PET-OMat-S (machine-learned potential) predicts that VNi3Se4 (P-42m) (under biaxial strain of +2% in the (001) plane) has a volume of 20 Å³ per atom. r²SCAN predicts that MnCo2Ni9 (P4/mmm) (external pressure of 4 GPa) has a volume of 11 Å³ per atom. GGA-PBEsol gives KSeO4 (P-1) (under uniaxial strain of +1.5% in the [100] direction) a volume of 18 Å³ per atom. MACE-MPA-0 (machine-learned potential) predicts that V2Cu (Fmmm) (under biaxial strain of +0.8% in the (001) plane) has a volume of 13 Å³ per atom. GGA-PBEsol gives Ru5Pt3 (C2/m) a volume of 14 Å³ per atom. r²SCAN predicts that Ca6Zn2N (Fm-3m) has a volume of 27 Å³ per atom. PET-MAD-S 1.6 (machine-learned potential) predicts that Pb4ZnSeTe4 (R3m) has a volume of 32 Å³ per atom. r²SCAN gives Ga3Se2S (Immm) a volume of 20 Å³ per atom.